Computed values

elementary step Mo(NH3)(PF3)4* → Mo(PF3)4* + NH3* on the Mo/N termination of β-Mo2N(001)
functional: harmonic transition-state theory on RPBE//rev-vdW-DF2
remark: the program warned about an electronic state; further bonds break past the saddle
log10 of the reverse rate constant in s⁻¹ at 300 °C, per site at unit coverages: -6.3

transition state of the gas-phase ligand exchange PtH(CH3)(cod) + SiH4 → PtH2(cod) + SiH3CH3, singlet path, step 1 of 2; cod: 1,5-cyclooctadiene
functional: ωB97X-D3(BJ)
length of the Pt–C bond that is cleaved in the reaction: 2.14 Å
Mayer bond index of the Pt-C bond that the reaction cleaves: 0.82
length of the Si–H bond that is cleaved in the reaction: 1.56 Å
Mayer bond index of the Si-H bond that the reaction cleaves: 0.74
Pt-H internuclear distance for the bond formed in going from reactants to products: 1.84 Å
Mayer bond order of the Pt–H bond formed in the reaction: 0.20